Computed values

- RuSi (Pm3̄m), stretched along [100] with all other stress components relaxed to a constant 8 GPa hydrostatic pressure, stress and strain in excess of their hydrostatic values: DFT-r2SCAN separation of the neighboring ruthenium atoms pulled apart most under tensile loading to 0% strain 2.887 angstrom, separation of the neighboring ruthenium atoms pulled apart most under tensile loading to 1% strain 2.916 angstrom, separation of the neighboring ruthenium atoms pulled apart most under tensile loading to 2.5% strain 2.959 angstrom, separation of the neighboring ruthenium atoms pulled apart most under tensile loading to 5% strain 3.031 angstrom, separation of the neighboring ruthenium atoms pulled apart most under tensile loading to 7.5% strain 3.104 angstrom, separation of the neighboring ruthenium atoms pulled apart most under tensile loading to 8.8% strain 3.140 angstrom